* In4As3P (P-43m): PBEsol volume 27.5 Å³/atom
* indium gallium antimonide (InGaSb2) (P3m1): PBE (remark: doubtful) elastic constant C44 18.59 GPa, Poisson's ratio (Hill average) 0.261, Vickers hardness (empirical estimate) 3.382 GPa, longitudinal speed of sound in a polycrystal 3.621 km/s, transverse speed of sound in a polycrystal 2.061 km/s, elastic Debye temperature 211.1 K
* HfPdTi intermetallic (Pnma), at 10 GPa: MACE-MPA-0 (machine-learned potential) volume 17.1 Å³/atom
* NiBrI (R3m), under biaxial strain of +1.5% in the (0001) plane: PBE largest spin moment on one atom 1.259 μB
* Bi2Se3 (bismuth(III) selenide) (C2/c): PBE+D3(BJ) density 7.838 g/cm³, mean distance to the nearest neighbour 2.796 Å, lattice constant a 10.69 Å, lattice constant b 7.463 Å, lattice constant c 7.337 Å, β of the conventional cell 108.6 ° [measured: Bi2Se3 (tetradymite, R-3m): density = 7.51 g/cm³]
* hexagonal boron nitride, +1% biaxial (0001) strain at constant perpendicular cell length: rev-vdW-DF2 energy relative to the unstrained cell 5.714 meV/atom, mean in-plane stress, positive in tension 10.31 GPa
* Y6AlC2Pb (P4/mmm), under biaxial strain of -2% in the (001) plane: PET-OMat-S (machine-learned potential) energy relative to the unstrained cell 12.05 meV/atom, mean in-plane stress, positive in tension -4.283 GPa
* In8TeSeS6 (Cm): r2SCAN electron effective mass 0.45 m_e
* magnesium zinc oxide (MgZn3O4) (P3m1), -1.5% biaxial (10-10) strain at constant perpendicular cell length: PBEsol electron effective mass 0.21 m_e
* VNbCN (P3m1), +1.5% biaxial strain in the (11-20) plane: PBEsol density of states within about 0.2 eV of the Fermi level 0.515 states/eV per atom, mean Fermi velocity 3.463 10⁵ m/s
* Pd3Au3Sn2 (R-3m): PET-OMat-S (machine-learned potential) (remark: without LO-TO splitting) highest zone-center phonon 170 cm-1
* titanium tungsten nitride (TiWN2) (P-6m2), at 4 GPa: LDA+SOC (remark: doubtful: the average over energy may be far from the value at the Fermi level itself, and can even change the other way) density of states within about 0.2 eV of the Fermi level 0.465 states/eV per atom